formula	symmetry	theory	remark	energy per atom referenced to the I41/a structure [meV atom⁻¹]
ordered Hf0.5Zr0.5O2	P21/c, #14	PBE	doubtful: it includes the strain energy of another functional's geometry	-9.73